PET-OMAD-S (machine-learned potential) run on ordered In₂.₅Ga₀.₅S₄ (No. 82) finished: isotropic shear modulus μ (Hill approximation) = 19.65 GPa, polycrystalline Young's modulus (Hill) = 51.76 GPa, second-order elastic constant C11 = 75.12 GPa, second-order elastic constant C12 = 34.17 GPa, second-order elastic constant C13 = 34.95 GPa, second-order elastic constant C33 = 66.01 GPa
BEEF-vdW run on HfZrGa intermetallic (No. 194) finished: wavenumber of the lowest-lying optical phonon at the Brillouin zone centre (negative if imaginary) = 65.72 1/cm
r2SCAN run on V₃GaO₈ (vanadium gallium oxide) (No. 8), -3.6% uniaxial strain parallel to [010] finished: net magnetization = 0.17 μ_B/atom
r2SCAN run on ilmenite-type zinc metastannate finished: volume = 11.4 Å^3/atom
PET-MAD-S 1.6 (machine-learned potential) run on Ga₂Al₃P₂Bi₃ (No. 160) finished: volume = 27.0 Å^3/atom
r2SCAN run on Zr₃GeO₈ (No. 47) finished: unit-cell parameter a = 3.171 Å, b-axis length = 6.709 Å, unit-cell parameter c = 6.803 Å, density = 5.442 g/cm3, average distance from each atom to its closest neighbor = 2.021 Å, average distance d_avg from Zr to the 6 nearest atoms = 2.087 Å
PBEsol run on Zr2AuZn (P4/mmm) finished: wavenumber of the lowest-lying optical phonon at the Brillouin zone centre (negative if imaginary) = 89.39 1/cm
r2SCAN run on GeSi₂ (No. 74) finished: wavenumber of the lowest-lying optical phonon at the Brillouin zone centre (negative if imaginary) = 109.1 1/cm, isotropic average of the lattice thermal conductivity tensor at room temperature = 54.47 W/m·K, mean κ_lat of the monoisotopic crystal at room temperature = 61.72 W/m·K
HSEsol run on BaAuAgSnGe (No. 5) finished: volume = 23.9 Å^3/atom
PBEsol run on AgIn₂AsS₂ (No. 119) finished: wavenumber of the lowest-lying optical phonon at the Brillouin zone centre (negative if imaginary) = 37.23 1/cm
r2SCAN run on Ca₂VO₄ (calcium vanadium oxide) (No. 139) finished: wavenumber of the lowest-lying optical phonon at the Brillouin zone centre (negative if imaginary) = 136.8 1/cm
DD-r2SCANH+SOC run on CaZrV2O8 (I-4m2) finished: computed smallest valence-to-conduction band gap at the same k-point = 4.842 eV
vdW-DF3-opt1 run on BSi₂P (No. 122) finished: wavenumber of the lowest-lying optical phonon at the Brillouin zone centre (negative if imaginary) = 199.6 1/cm
PBEsol run on RaB₂H₆ (No. 160) finished: heat of formation = -0.38 eV atom⁻¹
TASK run on ordered Mg₀.₂₅Zn₀.₇₅Se₀.₅Te₀.₅ (No. 156) finished: computed smallest valence-to-conduction band gap at the same k-point = 2.199 eV
PBE0 run on ordered Hg₀.₅Zn₀.₅SnSb₂ (No. 82) (remark: doubtful: the k-mesh, or the interpolation on it, may be too coarse) finished: computed band gap = 0.44 eV